Simulation summary

Task: estimate the DFT-HSE06 result for Mn₂PaTaO₈ [Imm2, orthorhombic].
Answer: calculated VBM–CBM gap 1.77 eV

Q: What does DFT-r2SCAN give for Mg₃HfZn₄ [I4/mmm, tetragonal]?
A: The calculated VBM–CBM gap is 0.00 eV.

Q: What does DFT-HSE06 give for Rb₄US₅ [I4/m, tetragonal]?
A: The calculated VBM–CBM gap is 2.02 eV.

Q: What does DFT-r2SCAN give for V₃FeN [Cmcm, orthorhombic]?
A: The calculated VBM–CBM gap is 0.00 eV.

Q: What does DFT-HSE06 give for Ag₃Cu₂F₇ [I4/mmm, tetragonal]?
A: The calculated VBM–CBM gap is 2.18 eV.

Task: estimate the DFT-HSE06 result for Ba2MnZrO6 [Fm-3m].
Answer: calculated VBM–CBM gap 3.48 eV

Task: estimate the DFT-HSE06 result for Rb₂Al₂P₂S₉ [Pmn2₁, orthorhombic].
Answer: calculated VBM–CBM gap 3.69 eV

Q: What does DFT-r2SCAN give for Y3Co3Ga8 [Immm]?
A: The calculated VBM–CBM gap is 0.00 eV.